Simulation summary

formula; space group; case; functional; result
monoclinic Bi₂Se₃ (bismuth selenide); C2/c; (001) facet; r2SCAN+rVV10; IP 5.95 eV
tetragonal CaGaN; P4/nmm; -; DFT-r2SCAN; "shear modulus G 57 GPa; Young's modulus E 139 GPa"
rhombohedral ScGeTe₃; R-3; -; r2SCAN+rVV10; calculated energy band gap 0.70 eV
TiV2Tc2; I4/mmm; -; DFT-r2SCAN; formation energy -0.48 eV/atom
rhombohedral CrMoO₃; R-3; -; r2SCAN+U; average volume per atom 10.8 Å3/atom
cubic Cs₃Ga₉Al₄As₁₀; Pm-3; -; r2SCAN+rVV10; formation energy -0.43 eV/atom
tetragonal Fe₃Zn; P4₂/mcm; -; DFT-r2SCAN; bulk modulus K 151 GPa
tetragonal TiRu₄AlGe₂; I4/mmm; (101) facet, slab: large; DFT-r2SCAN; "r²SCAN adsorption energy of C 1.94 eV; r²SCAN adsorption energy of O -1.14 eV; r2SCAN adsorption energy of C relative to that of O 3.08 eV"
cubic LuNi₄Sn; F-43m; (331) facet, nonmagnetic calculation; DFT-r2SCAN; surface formation energy 1.78 J/m²
cubic Y₃Bi₅O₁₂; I-43m; -; DFT-r2SCAN; "mass per unit volume 7.53 g/cm^3; energy relative to the most stable decomposition products -26 meV/atom; E_coh 5.17 eV/atom"
tetragonal Li₂TeO₄ (lithium tellurate); P4₁22; -; DFT-r2SCAN; "donor level depth E_C − E_D (hydrogenic model) 177.5 meV; donor Bohr radius 5.0 Å; static relative permittivity ε_r screening a point charge 8.4"
Y6MoH6O6; R-3; -; r2SCAN+rVV10; conduction-band effective mass 1.03 m_0